{"formula": "TiI3* decomposition to TiI2* + I* on the Si termination of C49-TiSi2(021) in the a < c < b cell setting", "xc": "rev-vdW-DF2", "r(Ti···I) of the scissile bond in the transition structure [Å]": 3.08, "ν_imag of the transition state (magnitude, slab frozen) [cm-1]": 36, "net Bader charge on the adsorbate in the activated complex [e]": -0.05, "zero-point energy correction to the forward activation energy [eV]": -0.01}